Calculations on HgMn$_{4}$Te$_{4}$ (space group I4/mmm) with DFT-r2SCAN yield a maximum on-site magnetic moment of 4.22 Bohr magnetons, a saturation magnetization of 0.00 T and a FM stabilisation energy against the most favourable competing order of -323 meV per magnetic atom.

Calculations on LiO$_{5}$V$_{4}$ (space group C2/m) with DFT-r2SCAN yield a volume per atom of 9.3 Å³ per atom.

With DFT-r2SCAN, we obtain for CeGeNi (space group P6$_{3}$/mmc) a formation energy from the elements of -0.75 eV/atom.

With DFT-r2SCAN, we obtain for MnOs$_{2}$Si (space group Fm$\bar{3}$m) a maximum on-site magnetic moment of 3.13 Bohr magnetons, a saturation magnetization of 0.00 T, a Fermi-level spin polarization magnitude of 0.0 % and a FM stabilisation energy against the most favourable competing order of -42 meV per magnetic atom.